Simulation summary

Q: What does HSE06 on r2SCAN geometries give for In on Si's site at the C core of the Frank partial of vacancy type in hexagonal SiC (P63mc, hexagonal) (4H polytype, b = 1/4[0001], ξ along ⟨11-20⟩, faulted (0001) plane, lowest-energy core among those searched, 12.3 Å line length per defect) (remark: the same calculation in r2SCAN missed its lab check in Si)?
A: The defect–dislocation interaction energy at defect charge q = -1, with attraction counted as positive is 1.76 eV and the defect–dislocation interaction energy at defect charge q = 0, with attraction counted as positive is 2.92 eV.

Task: estimate the LAK on r2SCAN geometries result for a Ga atom (neighbours O at 1.88, 1.91, 1.95, 1.98 and 2.03 Å; nearest metal In at 3.05 Å; 2.95 Å from the defect) at interstitial H (charge +1; as a hydroxyl; nearest metals Ga at 2.4 Å, Ga at 2.5 Å, Ga at 2.9 Å, In at 3.0 Å and Ga at 3.1 Å) in amorphous In-Ga-O with In:Ga = 1:5 (remark: such values missed their lab check; a learned potential made the glass; includes a lasting rearrangement of the glass).
Answer: ⁷¹Ga NMR quadrupolar coupling parameter C_Q -16.7 MHz and EFG tensor asymmetry 0.80

Task: estimate the r2SCAN with semicore states result for an O atom (bonded to 3 Ga at 1.87 Å) in amorphous In-Ga-O with In:Ga = 1:2 (no defects, quench #7) (remark: such values missed their lab check; a learned potential made the glass).
Answer: ¹⁷O quadrupolar coupling constant C_Q 6.36 MHz

Task: estimate the r2SCAN ΔSCF result for the Hf-Hf pair (Hf_Y–Hf_Y) in bixbyite Y2O3 (charge 0, on the Y site with 6 O at 2.25 to 2.33 Å, atom: Hf with 5 O at 2.06 to 2.34 Å, part of the defect) (remark: such values missed their lab check, which had only other elements; the frozen core may make Hf's shifts 10 to 20% too large).
Answer: Hf 4f binding energy minus that of hafnium substituting for yttrium in charge state +1 -1.55 eV, initial-state Hf 4f binding-energy shift with respect to the Hf_Y defect with charge +1 -0.96 eV and final-state contribution to the Hf 4f core-level shift relative to Hf on the Y site in charge state +1 -0.59 eV